Compound, Symmetry, System, Method, Remark, Result
two-HF pathway for Si–N cleavage of the silicon nitride model cluster Si(NH2)3-NH2 in water, -, "explicit solvation by 3 extra waters, 1 molar etchant in preassociated form, associative channel", B3LYP-D4/C-PCM, this method missed its lab check; ωB97M-V's Si-N barriers are far below those from measured etch rates, Gibbs energy rise at 25 °C (between the two points that set ωB97M-V's barrier) 32.8 kJ/mol
atomic H adsorbed on Ru(0001) precovered with 3.8 CO per nm², -, 1.59 nm² cell, r2SCAN+rVV10//rev-vdW-DF2, the same calculation in rev-vdW-DF2 missed its lab check on clean surfaces, formation energy (against H2(g)) -0.66 eV
"Sc-doped, O-deficient Pca2_1 Hf0.5Zr0.5O2 with Sc on 6.25% of cation sites and O vacancies on 1.56% (charge-compensating) plus 1.56% (uncompensated) of the O sites", -, "zero stress, single Hf15Zr15Sc2O62 SQS, lowest-energy unconstrained switching path found, 32 f.u. reversed", r2SCAN+rVV10, not checked against measurements; its saddle is one of uniform reversal; a path that begins at a vacancy wasn't tried, switching barrier 36.2 meV per formula unit
O vacancy near the interface of HfO2/SiO2 on the Si(001) substrate, -, "0.3 Å into the Si from interface 1, the upper (001) face of Si against SiO2, total charge 0, reaction: Si-Si + HF → Si-F + H-Si", r2SCAN + harmonic transition-state theory, one path at one site in one model; only H's modes are counted; no tunnelling; not checked against measurements, "kinetic isotope effect on the forward rate, hydrogen over deuterium (at 125 °C) 3.7; kinetic isotope effect on the forward rate, hydrogen over deuterium (at 400 °C) 2.3; kinetic isotope effect on the reverse rate, hydrogen over deuterium (at 125 °C) 2.0; kinetic isotope effect on the reverse rate, hydrogen over deuterium (at 400 °C) 1.6"
solid Tl(Me)3, -, "molecular crystal, space group P-1", PBE0-D4//rev-vdW-DF2, "the same calculation in rev-vdW-DF2 missed its lab check on differences between like compounds; melting and decomposition are ignored; this method overstates metal-organics' vapor pressures, on average over tenfold", log10 of the vapor pressure in Pa (-75 °C) -1.2; log10 of the vapor pressure in Pa (-25 °C) 2.0; log10 of the vapor pressure in Pa (25 °C) 4.1; sublimation temperature at a vapor pressure of 1 Torr 251 K
AlMe3 adsorbed on bare Ti(0001), -, "coverage 0.84 per nm², intact", r2SCAN+rVV10, "the slab's magnetism is unchecked; the slab's magnetism is probably much exaggerated; at best metastable, as a reacted form is lower in r2SCAN+rVV10", shortest bond from adsorbate Al to surface Ti 2.70 Å; shortest bond from adsorbate C to surface Ti 2.33 Å; shortest bond from adsorbate H to surface Ti 2.04 Å; largest change in Al-C bond length on adsorption 0.214 Å; largest change in C-H bond length on adsorption 0.110 Å
a-In–Ga–Zn–O with cation ratio In:Ga:Zn = 1:3:6, -, "O atom (bonded to 1 In, 1 Ga and 1 Zn at 1.85 to 2.09 Å), melt-quench model no. 1, without defects", LAK on r2SCAN geometries, such values missed their lab check; a learned potential made the glass, quadrupole coupling C_Q of ¹⁷O 3.95 MHz
gas-phase reaction Ru(C2H5)Cp(CO)2 + SiCl(OSiH3)3 → RuCpCl(CO)2 + Si(OSiH3)3(CH2CH3), -, second reactant: a molecular model of a chloride; surface modeled: silica, ωB97X-D3(BJ), -, reaction entropy at 298 K and 1 bar -8.2 J/(mol K); zero-point contribution to the reaction enthalpy -0.2 kJ/mol
BN, F-43m, P on N's site, DFT-HSE06, -, highest stable charge 1 e; lowest stable charge 0.00 e
P at the [1-10]-tilt Σ3 (112) coherent twin boundary in body-centered cubic Mo, -, "replacing Mo, 1.37 solute atoms per nm²", r2SCAN + Landauer transport, this method missed its lab check on pure metals' clean boundaries; may not be converged, specific resistance added to the clean boundary's 0.093 fΩ m²; specific resistance 0.753 fΩ m²; mean electron reflection probability 47.5 %; Landauer conductance per area 0.6303 ×10¹⁵ S/m²
a-Ta2O5 with an OH site density of 4.7 sites/nm², -, "reaction [C6H6N]* + MoCl5 → Cl* + [C6H6N]MoCl4 at a full inhibitor layer of aniline (bound by aniline + OH* → C6H6N* + H2O; 3.9 per nm²), less one molecule per cell,, surface cell area 1.27 nm²", rev-vdW-DF2//r2SCAN+rVV10, not checked against measurements; in the adsorbed product the ligand only bridges to the surface; one patch of a glass that a learned potential made; the slab has a lower form, reaction energy (from the separated reactants to the adsorbed products) -0.29 eV
"CH3Cl/TiSi(210) (Si termination, lattice parameters b < c < a)", -, -, detailed balance with unit sticking on rev-vdW-DF2, this method missed its lab check on binding energies, log10 of the desorption rate constant in s⁻¹ (200 °C) 8.2; log10 of the desorption rate constant in s⁻¹ (300 °C) 9.4; log10 of the desorption rate constant in s⁻¹ (400 °C) 10.1
S-site-doped 2H-MoS2 (P63/mmc) with an atomic ratio P/(S + P) of 1% (3.7×10²⁰ cm⁻³), -, "layered crystal in bulk form, neutral dopant superlattice, r2SCAN+rVV10 cell parameters of the undoped host, SOC excluded", LAK on r2SCAN+rVV10 geometries, the same calculation in HSE06 missed its lab check, calculated change in the band gap (undoped host with as many holes in jellium) 0.002 eV; optical effective mass (undoped host with as many holes in jellium) 0.781 m_e; unscreened plasma energy (undoped host with as many holes in jellium) 0.807 eV
(11-24) symmetric tilt boundary about the [1-100] axis in hexagonal close-packed Re, -, -, DFT-PBEsol, the same calculation in r2SCAN missed its lab check, grain boundary energy 1.820 J/m²
aqueous [Hf(H2PO2)(OH)3(H2O)2], -, "distorted octahedral, singlet, ligand bound by 1 O; ligand, in any protonation state: hypophosphite", B3LYP-D4/C-PCM with no outer waters, -, bond length from Hf to the ligand's O 2.138 Å; shortest bond length from Hf to hydroxide 2.005 Å; longest bond length from Hf to hydroxide 2.012 Å; shortest bond length from Hf to water 2.309 Å; longest bond length from Hf to water 2.346 Å
the Ti adatom on Si-terminated C54 TiSi2(111), -, "ideal cut, with a the shortest axis and c the longest", PBEsol + transition-state theory with r2SCAN vibrations, "the same calculation in r2SCAN missed its lab check on pure metals' adatoms; a lower path may exist; uses lower magnetic states in which it wasn't relaxed; another, rearranged cut of this plane is lower; the path runs obliquely to this direction", "log10 of the defect's own diffusion coefficient in cm²/s at 300 °C (along [-110]) -16.6; log10 of the surface mass-transport diffusivity δD in cm³/s at 100 °C (along [-110], stoichiometric crystal) -50.5; log10 of the surface mass-transport diffusivity δD in cm³/s at 300 °C (along [-110], stoichiometric crystal) -36.3; log10 of the surface mass-transport diffusivity δD in cm³/s at 400 °C (along [-110], stoichiometric crystal) -32.4"
amorphous In-Zn oxide (In:Zn = 1:3), -, "Zn atom (bonded to 5 O; to 4 O without the defect; 2.54 Å from the defect) at interstitial H (charge +1; as a hydroxyl; nearest metals Zn at 2.5 Å, Zn at 2.5 Å, Zn at 2.6 Å, Zn at 2.6 Å and Zn at 2.6 Å)", DFT-r2SCAN, "not checked against measurements; a learned potential made the glass; includes a lasting rearrangement of the glass; without the cell's charged background, about 0.2 eV higher per unit of positive charge; with the core hole its sign may differ", initial-state Zn 1s binding-energy shift (relative to its element's mean in the defect-free film) -0.10 eV; initial-state Zn 1s binding-energy shift (relative to the same atom without the defect) -0.09 eV
amorphous In-Ga-Zn oxide (In:Ga:Zn = 1:1:4), -, "Zn atom (bonded to 4 O; 3.59 Å from the defect) at interstitial H (charge -1; as H on metal; nearest metals Zn at 1.7 Å, Zn at 1.8 Å, Zn at 2.4 Å, Zn at 2.6 Å and Zn at 2.6 Å)", DFT-r2SCAN, "not checked against measurements; a learned potential made the glass; usually not the lowest form at this charge; without the cell's charged background, about 0.2 eV higher per unit of positive charge; with the core hole its sign may differ", initial-state Zn 1s binding-energy shift (relative to its element's mean in the defect-free film) -0.06 eV; initial-state Zn 1s binding-energy shift (relative to the same atom without the defect) 0.02 eV
"silanol-terminated SiO2 (α-cristobalite, (101) face) with 4.9 single ≡Si–OH sites per nm²", -, "C atom (in C6H20HfN3O3Sn; bonded to 3 H and N; one of 6 alike) of the adsorbed product of the step Hf-O-H* + Sn(NMe2)4 → Hf-O-Sn(NMe2)3* + HNMe2 (earlier: HfCl4 binds at O-H and loses Cl as HCl, then H2O replaces the grafted group's Cl with OH, releasing HCl (three times)), surface concentration Γ = 0.61 nm⁻²", r2SCAN+rVV10, the product may have lower forms, shortest bond length C-H 1.09 Å; longest bond length C-H 1.10 Å; bond length C-N 1.45 Å; height above the adsorbate-free surface's top heavy atom 4.2 Å
"InGaZnO4 (amorphous, quench rate = 3 K/ps)", -, "O atom (bonded to 1 In, 1 Ga and 1 Zn; 3.97 Å from the defect) at an O vacancy holding one H (charge +1; as H on metal; the missing O was bonded to 2 In and 1 Zn; nearest metals Zn at 2.1 Å, In at 2.1 Å, In at 2.1 Å, Ga at 3.0 Å and Zn at 3.5 Å)", DFT-r2SCAN, "not checked against measurements; a learned potential made the glass; without the cell's charged background, about 0.2 eV higher per unit of positive charge; with the core hole its sign may differ", initial-state O 1s binding-energy shift (relative to its element's mean in the defect-free film) -0.41 eV; initial-state O 1s binding-energy shift (relative to the same atom without the defect) -0.08 eV
clean Si(001) 2×1, -, "reaction SiH4(g) → SiH3* + H* (dissociative adsorption; SiH3 goes to the Ge atom and H to the Si atom) at neighbouring atoms of two dimers in one row (bare Si and bare Ge), 2.36 nm² supercell", rev-vdW-DF2//r2SCAN+rVV10, not checked against measurements, adsorption energy before reaction (negative if bound) -0.37 eV
"hexafluoroacetylacetone (enol) adsorbed on bare CoSi2(111), ending in a Si-Co-Si trilayer", -, "not dissociated, surface concentration 0.91E14 cm-2", r2SCAN+rVV10, -, shortest bond from adsorbate C to surface Co 2.07 Å; shortest bond from adsorbate C to surface Si 1.95 Å; shortest bond from adsorbate O to surface Si 1.71 Å; largest change in C-O bond length on adsorption 0.180 Å; largest change in C-C bond length on adsorption 0.130 Å; largest change in O-H bond length on adsorption -0.038 Å
adsorbed CH3Br on Al/Sc-terminated Al3Sc(111), -, -, optB88-vdW//rev-vdW-DF2, the same calculation in rev-vdW-DF2 missed its lab check, "adsorption energy (negative if bound) -0.70 eV; formation energy (against CH4(g), HBr(g) and H2(g)) 0.03 eV"
amorphous indium gallium oxide (In:Ga = 1:1 in atomic ratio) with interstitial hydrogen, -, -, DFT-r2SCAN, a learned potential made the glass; not checked against measurements; in r2SCAN it would probably ionise first at some sites, "standard deviation over sites of the lowest single-hop barrier (charge -1, H moves among the metals) 0.27 eV"
diamond cubic Si, "Fd-3m, #227", "Sb on a lattice site neighboring Sn on a lattice site, charge +1, atom: Sn with 3 Si at 2.52 Å and 1 Sb at 2.74 Å, part of the defect", r2SCAN ΔSCF, "such values missed their lab check, which had only other elements; one k-point can split like atoms by about 0.3 eV", core-level Sn 3d binding-energy shift (relative to Sn on Si's site at charge 0) 0.57 eV; initial-state part of the Sn 3d shift (relative to Sn on Si's site at charge 0) 0.58 eV; final-state (screening) part of the Sn 3d shift (relative to Sn on Si's site at charge 0) -0.01 eV
Br-atom loss on electron ionization of gaseous BrNO (products: NO⁺ + Br + 2 e⁻), -, -, r2SCAN-D4//ωB97X-D3(BJ), not checked against measurements, thermochemical threshold energy at 0 K 11.11 eV
"tetragonal P42/nmc HfO2 with Si and Ti substituting 3.12% and 3.12% of the cations, respectively", -, "unstressed, disorder represented by a single Hf30SiTiO64 quasirandom cell", r2SCAN+rVV10, "not checked against measurements; the tetragonal cell is distorted, and is tetragonal only on average", mean optical permittivity 4.74
"antipolar HfO2 (orthorhombic, Pbca, No. 61) with site occupancies of 3.12% Sc (cation) and 1.56% F (anion)", -, "unstressed, disorder represented by a single Hf31ScO63F quasirandom cell", HSE06 on r2SCAN+rVV10 geometries, not checked against measurements, calculated band gap (counting any defect levels) 6.04 eV
reaction ReO2F2(g) + e⁻ → ReO2F⁺(g) + F⁻(g) + e⁻, -, -, ωB97M-V//ωB97X-D3(BJ), not checked against measurements, thermochemical threshold energy at 0 K 11.14 eV
a 3-layer stack of MoSi2N4 in AbBcBbA BcCaCcB CaAbAaC stacking, -, "sites lettered from the bottom, anions in capitals", r2SCAN+rVV10, not checked against measurements, share of the conduction band minimum on layer 2 from the bottom 0.00 %; share of the conduction band minimum on layer 3 from the bottom 100 %
the gas-phase dissociation Mo(MeCp)(CO) → Mo(CO) + MeCp, -, -, PBE0-D3(BJ)//ωB97X-D3(BJ), not checked against measurements; a ground state's spin is unsure, bond dissociation energy at 0 K 3.93 eV
interstitial O at the (110) twin boundary in MnP-type NiSi, -, one solute atom per 0.68 nm², DFT-PBEsol, not checked against measurements; the fracture surfaces are metastable, Rice-Wang change in the work of separation per solute atom (negative if embrittling) (solute at its most stable site on either fracture surface) -2.15 eV